## magnesium gallium oxide Mg6GaO8 (Fm-3m)
DFT (r2SCAN) results
elastic constant C11: 260 GPa
elastic constant C12: 91.1 GPa
elastic constant C44: 107 GPa

## titanium niobium antimonide Ti3NbSb (P-1)
DFT (r2SCAN) results
elastic constant C45: -1.3 GPa
elastic constant C46: 8.5 GPa
elastic constant C56: 7.7 GPa

## dysprosium iridium germanide DyIrGe (Pnma)
DFT (r2SCAN) results
incompressibility: 148 GPa

## C30H22 (P-1)
r²SCAN+rVV10 results
electron effective mass m*: 2.50 m0

## Mn3Nb(PO4)4 (P1)
r²SCAN+U results
me* (3° from [1−10]): 7.3 m0

## vanadium gallium silicide V6GaSi (Pm-3)
DFT (r2SCAN) results
average Bader charge of V: 0.44 e
average Bader charge of Ga: -1.20 e
average Bader charge of Si: -1.47 e

## Nb-Pd-Ag compound NbPd2Ag (P4/mmm)
DFT (r2SCAN) results
bare Drude plasma energy: 5.94 eV
minimum Drude plasma frequency over polarization directions: 5.39 eV
lowest volume plasmon energy Ep: 9.81 eV
plasmonic quality factor −ε1/ε2 at 633 nm: 0.27
solar absorptance αs (opaque): 35 %
visible light transmittance of a 10 nm film: 27 %

## BaGeTe2 (C2/c)
r²SCAN+rVV10 results
cell volume per atom: 38.0 Å^3/atom

## Nb-W compound Nb11W5 (Pm-3m)
DFT (r2SCAN) results
average Bader charge of Nb: 0.41 e
average Bader charge of W: -0.90 e

## NaMg4(AsO4)3 (I-42d)
DFT (r2SCAN) results
formation energy from the elements: -2.22 eV atom⁻¹

## Ba-Ir-Pt-Zn compound Ba2IrPtZn6 (Fm-3m)
DFT (r2SCAN) results
barium 5d density of states at the Fermi energy per eV per barium atom: 0.41
iridium 5d density of states at the Fermi energy per eV per iridium atom: 0.10
platinum 5d density of states at the Fermi energy per eV per platinum atom: 0.079
zinc 3d density of states at the Fermi energy per eV per zinc atom: 0.005

## Cr-Mn-Fe compound Cr2MnFe (F-43m)
DFT (r2SCAN) results
free-carrier plasma frequency: 2.02 eV
rms Fermi velocity ⟨v_F²⟩^(1/2): 1.63 ×10⁵ m/s
λ × ρ0: 21.8 ×10⁻¹⁶ Ω m²
transport spin polarisation: 82 %